According to transition-state theory on rev-vdW-DF2//r²SCAN+rVV10 (no better than guessing on published processes), the initial uptake of MoCl5 after the inhibitor trimethoxy(phenyl)silane (100 Pa; a layer with a one-molecule gap in each cell wherever it stays) on bare Mo(110) versus amorphous Si3N4 with 4.3 NH2 and 4.3 NH per nm² (precursor at 10 Pa) (remark: this method missed its lab check on sticking probabilities; first steps on ideal surfaces, not a film's selectivity; one patch of a glass that a learned potential made; the slab has a lower form; this approach missed its lab check on selectivity; uptake on Mo(110) may be too high; uptake on Si3N4 may be too high) has a log10 of the uptake rate on Mo(110) over that on Si3N4 (250 °C) of 0.0 and a log10 of the uptake rate on Mo(110) over that on Si3N4 (400 °C) of 0.5.